DFT results

Within r2SCAN meta-GGA, PdZn5 (P-62m) is found to have a mean density of states in a window of roughly ±0.2 eV centred on EF of 0.245 states/eV per atom, a ħω_p (directional average) of 7.955 eV, a basal-plane Drude plasma energy ħω_p of 7.656 eV, a c-axis Drude plasma frequency of 8.522 eV, a directionally averaged resistivity–mean free path product of 9.198 10⁻¹⁶ Ω m² and a bulk resistivity × MFP, basal plane of 9.696 10⁻¹⁶ Ω m².
CaMg2S3 (P-3m1, #164) was studied in optB88-vdW, where its E_f equals -2.06 eV per atom.
HfMoZrCN2 (Cmcm, #63) was studied in PET-OMat-S (machine-learned potential), where its average volume per atom equals 11.6 Å3/atom.
Within SevenNet-l3i5 (machine-learned potential), Cd2OTe (I-42d) is found to have a minimum optical phonon frequency ω_min at the Γ point (imaginary modes negative) of 36.74 cm-1.
Within PET-OMAD-S (machine-learned potential), Ga4AsPSb2 (I-4) (+0.5% uniaxial strain along [100]) is found to have an energy difference ΔE with respect to the unstrained lattice of 0.120 meV atom⁻¹ and a stress along the uniaxial loading direction (positive for tension) of 0.320 GPa.
Within r2SCAN meta-GGA, ZrTiNSe (R3m) (on the lattice of ZrTiCSe) is found to have a calculated band gap of 0.00 eV.
Within HSE06 hybrid DFT, CoPtF6 (R-3, #148) (remark: doubtful: two programs disagree under PBEsol) is found to have a calculated band gap of 3.70 eV.
SrRhGa (P4/nmm, #129) (+1.5% biaxial strain in the (001) plane) was studied in DFT (PBEsol), where its calculated band gap equals 0.00 eV.
YLuBiO2 (I4mm, #107) was studied in DFT (PBEsol), where its C33 equals 119.3 GPa, its C44 equals 24.10 GPa, its polycrystalline Poisson's ratio ν (Hill average) equals 0.285, its vL (polycrystal) equals 3.837 km/s, its transverse sound velocity vt of the polycrystalline aggregate equals 2.102 km/s and its elastic Debye temperature θD equals 261.0 K.
Rh2O3(II)-type In2O3 was studied in HSE06 hybrid DFT, where its d_max from O to its first coordination shell equals 2.297 Å.
Within SCAN+rVV10, Ba3Sr3S2Se4 (C2, #5) is found to have an E_f of -2.38 eV per atom.
HgHfBr6 (R-3, #148) (on the lattice of HgHfCl6) was studied in r2SCAN0, where its calculated band gap equals 3.53 eV.
Within DFT-LDA, InAl2Sb3 (Imm2) is found to have a hole conductivity effective mass (directional harmonic mean) of 0.134 m₀.
BaMg2AsBi (P3m1, #156) was studied in DFT (PBEsol), where its minimum optical phonon frequency ω_min at the Γ point (imaginary modes negative) equals 67.42 cm-1.
Within MACE-MPA-0 (machine-learned potential), Mg2CdZnSe4 (Cm, #8) is found to have an average volume per atom of 27.1 Å3/atom.
BaPt3 (R-3m, #166) (-4.5% uniaxial strain along [11-20]) was studied in DFT (PBEsol), where its mean density of states in a window of roughly ±0.2 eV centred on EF equals 0.564 states/eV per atom, its Fermi-surface average of vF equals 5.259 10⁵ m/s, its energy difference ΔE with respect to the unstrained lattice equals 36.62 meV atom⁻¹ and its stress along the uniaxial loading direction (positive for tension) equals -10.85 GPa.
FeCd2Ag (P4/mmm, #123) (+1% biaxial strain in the (001) plane) was studied in HSE06 hybrid DFT, where its calculated band gap equals 0.00 eV.
Within r2SCAN meta-GGA, rocksalt InN (Fm-3m, #225) is found to have an a of 4.662 Å, a density of 8.444 g/cm³, an average nearest-neighbor distance of 2.331 Å and an avg. distance from In to its 6 NNs of 2.331 Å. As measured, InN (wurtzite, P63mc) has a density of 6810 kg/m³, or 6.81 g/cm³ (300 K).
Within HISS, Ni4NbWAl6 (C2/m, #12) (on the lattice of Ti4NbWAl6) is found to have a mean density of states in a window of roughly ±0.4 eV centred on EF of 0.340 states/eV per atom.
Within HSE06 hybrid DFT, BeZnSn2P2As2 (P1) is found to have an average volume per atom of 22.4 Å3/atom.
Within PET-OMat-S (machine-learned potential), Heusler NbRu2Al is found to have a minimum optical phonon frequency ω_min at the Γ point (imaginary modes negative) of 196.9 cm-1.
GeO2 (I4_1/amd, #141) was studied in HSE06+BSE, where its refractive index at 589 nm including excitonic effects equals 1.936. As measured, GeO2 (quartz, P3121) has a refractive index of 1.735.
TiMoGe (Pmmn, #59) was studied in PET-OMAD-S (machine-learned potential), where its average volume per atom equals 15.6 Å3/atom.
NbMoAs2 (P3m1, #156) was studied in PET-OMat-S (machine-learned potential), where its E_f equals -0.40 eV per atom.